With DFT-HSE06, we obtain for a Na interstitial defect in glassy LaHfO (atomic ratio La:Hf:O = 18.2:18.2:63.6) (remark: this method failed its lab check; a learned potential made the glass; the carrier often lies away from the defect) a site-to-site standard deviation of the ε(+1/0) transition level relative to the valence band maximum of 0.22 eV.

With DFT-HSE06, we obtain for interstitial H in amorphous Al3O3N (remark: this method failed its lab check in oxides; a learned potential made the glass; the carrier often lies away from the defect) a site-to-site standard deviation of the ε(0/-1) transition level relative to the valence band maximum of 0.74 eV.

Calculations on a substitutional P impurity at the O site in glassy InGaZnO (atomic ratio In:Ga:Zn:O = 14.3:14.3:14.3:57.1) with DFT-HSE06 (remark: this method failed its lab check; a learned potential made the glass) yield a site-to-site standard deviation of the ε(0/-1) transition level relative to the valence band maximum of 0.36 eV and a site-to-site standard deviation of the ε(+1/-1) transition level relative to the valence band maximum of 0.30 eV.

Calculations on a substitutional N impurity at the O site in glassy HfO (atomic ratio Hf:O = 33.3:66.7) with DFT-HSE06 (remark: this method failed its lab check; a learned potential made the glass) yield a site-to-site standard deviation of the ε(+1/0) transition level relative to the valence band maximum of 0.44 eV, a site-to-site standard deviation of the ε(0/-1) transition level relative to the valence band maximum of 0.34 eV and a site-to-site standard deviation of the ε(+1/-1) transition level relative to the valence band maximum of 0.35 eV.

With DFT-HSE06, we obtain for interstitial Ag in amorphous Ga2O3 (remark: this method failed its lab check; a learned potential made the glass; only 3 of 6 sites gave a value) a site-to-site standard deviation of the ε(+1/-1) transition level relative to the valence band maximum of 0.35 eV.

With DFT-HSE06, we obtain for Fe on Ta's site in amorphous Ta2O5 (remark: this method failed its lab check; a learned potential made the glass) a site-to-site standard deviation of the ε(0/-1) transition level relative to the valence band maximum of 0.29 eV, a site-to-site standard deviation of the ε(-1/-2) transition level relative to the valence band maximum of 0.35 eV, a site-to-site standard deviation of the ε(-2/-3) transition level relative to the valence band maximum of 0.53 eV and a site-to-site standard deviation of the ε(0/-2) transition level relative to the valence band maximum of 0.30 eV.

With DFT-HSE06, we obtain for a substitutional Tl impurity at the Si site in glassy Si3N4 (remark: this method failed its lab check in oxides; a learned potential made the glass; the carrier often lies away from the defect) a site-to-site standard deviation of the ε(0/-1) transition level relative to the valence band maximum of 0.13 eV.

Calculations on a substitutional W impurity at the Y site in glassy YO (atomic ratio Y:O = 40:60) with DFT-HSE06 (remark: this method failed its lab check; a learned potential made the glass) yield a site-to-site standard deviation of the ε(+3/+2) transition level relative to the valence band maximum of 0.30 eV, a site-to-site standard deviation of the ε(+2/+1) transition level relative to the valence band maximum of 0.26 eV, a site-to-site standard deviation of the ε(+1/0) transition level relative to the valence band maximum of 0.37 eV, a site-to-site standard deviation of the ε(0/-1) transition level relative to the valence band maximum of 0.36 eV, a site-to-site standard deviation of the ε(+2/0) transition level relative to the valence band maximum of 0.14 eV and a site-to-site standard deviation of the ε(+1/-1) transition level relative to the valence band maximum of 0.19 eV.

Calculations on a substitutional Si impurity at the Al site in glassy AlN (atomic ratio Al:N = 50:50) with DFT-HSE06 (remark: this method failed its lab check in oxides; a learned potential made the glass; the carrier often lies away from the defect) yield a site-to-site standard deviation of the ε(+1/0) transition level relative to the valence band maximum of 0.25 eV.

With DFT-HSE06, we obtain for a substitutional N impurity at the O site in glassy GeO (atomic ratio Ge:O = 33.3:66.7) (remark: this method failed its lab check; a learned potential made the glass) a site-to-site standard deviation of the ε(+1/0) transition level relative to the valence band maximum of 0.47 eV and a site-to-site standard deviation of the ε(0/-1) transition level relative to the valence band maximum of 0.28 eV.

Calculations on Re on Al's site in amorphous Al2O3 with DFT-HSE06 (remark: this method failed its lab check; a learned potential made the glass) yield a site-to-site standard deviation of the ε(+3/+2) transition level relative to the valence band maximum of 0.47 eV, a site-to-site standard deviation of the ε(+2/+1) transition level relative to the valence band maximum of 0.42 eV, a site-to-site standard deviation of the ε(+1/0) transition level relative to the valence band maximum of 0.22 eV and a site-to-site standard deviation of the ε(0/-1) transition level relative to the valence band maximum of 0.57 eV.

Calculations on a substitutional Co impurity at the Hf site in glassy AlHfO (atomic ratio Al:Hf:O = 25:12.5:62.5) with DFT-HSE06 (remark: this method failed its lab check; a learned potential made the glass; the carrier often lies away from the defect) yield a site-to-site standard deviation of the ε(+1/0) transition level relative to the valence band maximum of 0.38 eV and a site-to-site standard deviation of the ε(+1/-1) transition level relative to the valence band maximum of 0.29 eV.